DFT results

Ta3Mo3N4 (space group P4mm), (001)-oriented surface by DFT (r2SCAN) => surface energy 1.36 J/m²
Mo3B2S9 (space group P-62m), (11-23)-oriented surface by r2SCAN+rVV10 (remark: may be polar) => surface energy 1.16 J/m²
Pa3P4 (space group I-43d), (211) surface, another cut by DFT (r2SCAN) => surface energy 1.41 J/m²
Cs2AuF (space group Pnma), (010)-oriented surface by r2SCAN+rVV10 => surface energy 0.25 J/m²
orthorhombic Fe3B, (001)-oriented surface by DFT (r2SCAN) => surface energy 2.64 J/m²
Hf3PbC2 (space group P63/mmc), (0001)-oriented surface by DFT (r2SCAN) => surface energy 1.50 J/m²
YAl3Te6 (space group P2/m), (110)-oriented surface by r2SCAN+rVV10 (remark: may be polar) => surface energy 0.39 J/m²
Ba4SbI5 (space group C2/m), (100)-oriented surface by DFT (r2SCAN) => surface energy 0.10 J/m²
Nb6Tc7Al (space group R-3), (41-50)-oriented surface by DFT (r2SCAN) => surface energy 3.00 J/m²
TiO(SeO4) (space group P4/n), (121)-oriented surface by r2SCAN+U+rVV10 => surface energy 0.82 J/m²
LuHf2ZrN5 (space group Cmcm), (130)-oriented surface by DFT (r2SCAN) => surface energy 1.67 J/m²
ScNi3 (space group Cmcm), (021)-oriented surface by DFT (r2SCAN) => surface energy 2.10 J/m²
Mg3Mo4N8 (space group P63/mmc), (11-24)-oriented surface by DFT (r2SCAN) => surface energy 1.97 J/m²
TiVO4(OH) (space group Cc), (110) surface by r2SCAN+U+rVV10 => surface energy 0.66 J/m²
Cs2CaSnI6 (space group P21/c), (111)-oriented surface by r2SCAN+rVV10 => surface energy 0.24 J/m²
ZrGaAlSi (space group I-4m2), (112)-oriented surface by DFT (r2SCAN) => surface energy 1.00 J/m²
Sr2Zn3In5 (space group Ibam), (021)-oriented surface by DFT (r2SCAN) => surface energy 0.74 J/m²
NaAlSnP2 (space group P3m1), (10-10) surface by r2SCAN+rVV10 => surface energy 0.73 J/m²
CsAgZrTe2S (space group Cmcm), (010)-oriented surface by r2SCAN+rVV10 => surface energy 0.40 J/m²
Ti3O5(OH)2 (space group Cm), (010)-oriented surface by DFT (r2SCAN) => surface energy 0.66 J/m²
orthorhombic-I HfO2 (space group Pbca), (211) surface by DFT (r2SCAN) => surface energy 1.37 J/m²
BaPtO3 (space group P63/mmc), (11-23)-oriented surface by DFT (r2SCAN) (remark: perhaps lowered by a distortion) => surface energy 0.96 J/m²
Ba12Ga3O4 (space group Im-3), (100) surface by r2SCAN+rVV10 => surface energy 0.55 J/m²
Sr2Mg3Se5 (space group C2/m), (001) surface by r2SCAN+rVV10 => surface energy 0.65 J/m²
CaAlCrO4 (space group P21/m), (010)-oriented surface by DFT (r2SCAN) => surface energy 1.16 J/m²
Cd2GeTe4 (space group I-4), (101)-oriented surface by DFT (r2SCAN) (remark: may be polar) => surface energy 0.41 J/m²
Rb2VSe3 (space group C2/m), (11-2)-oriented surface by r2SCAN+rVV10 (remark: perhaps lowered by a distortion) => surface energy 0.29 J/m²
CaYGe3 (space group Pmmn), (001) surface by DFT (r2SCAN) => surface energy 0.47 J/m²
BiTe3 (space group Cmcm), (110)-oriented surface by r2SCAN+D4 (remark: perhaps lowered by a distortion) => surface energy 0.19 J/m²
Ta2Co3Ga (space group P63/mmc), (10-13) surface by DFT (r2SCAN) => surface energy 2.57 J/m²
Ba3Lu2O6 (space group I4/mmm), (100)-oriented surface by DFT (r2SCAN) => surface energy 0.82 J/m²
Ti5Si2N8 (space group P-3m1), (0001)-oriented surface by DFT (r2SCAN) => surface energy 0.06 J/m²